Calculated properties

HSE06 on r²SCAN geometries run on amorphous InGaZnO4, O atom (bonded to 1 In, 1 Ga and 2 Zn; 3.70 Å from the defect) at interstitial H (charge -1; as a hydroxyl; nearest metals Ga at 2.3 Å, Ga at 2.4 Å, Zn at 2.4 Å, In at 2.6 Å and Zn at 2.7 Å) (remark: such values missed their lab check; a learned potential made the glass; it may ionize in a larger cell; metals trap two of the electrons, and in HSE06 such forms are almost never as stable as charge +1; includes a lasting rearrangement of the glass) finished: ¹⁷O quadrupole coupling constant (C_Q) = 1.78 MHz